ε-Ti2N in P42/mnm, No. 136, [110], [001] shear strain component = +1.5% by DFT-r2SCAN -> density of states within about 0.2 eV of the Fermi level 0.453 states/eV per atom, energy relative to the unstrained cell 1.328 meV/atom, shear stress 2.307 GPa
hexagonal VReSe2Te2 in P-6m2, No. 187, lattice fixed to that of MoReSe2Te2 by rev-vdW-DF2 -> density of states within about 0.2 eV of the Fermi level 0.604 states/eV per atom, spin polarisation near the Fermi level -23.41 %, largest spin moment on one atom 0.784 μB
HfNbF6 in Fm-3m, -1% biaxial strain in the (111) plane by DFT (LDA) -> density of states within about 0.2 eV of the Fermi level 1.262 states/eV per atom
orthorhombic Sc4Sb3Se in Cmmm, No. 65, biaxially strained by +1% in the (001) plane, cell otherwise fixed by DFT-PBEsol -> density of states within about 0.2 eV of the Fermi level 0.328 states/eV per atom, energy relative to the unstrained cell 2.397 meV/atom, mean in-plane stress, positive in tension 1.692 GPa